Calculated properties

| formula | space group | functional | incompressibility [GPa] |
|---|---|---|---|
| NiV | P4/mmm, No. 123 | r2SCAN | 225 |
| Sr2WO5 | Pnma | r2SCAN | 103 |
| AgNi4Y | F-43m, No. 216 | r2SCAN | 150 |
| Ag3MgBa4 | Pmm2, No. 25 | r2SCAN | 20 |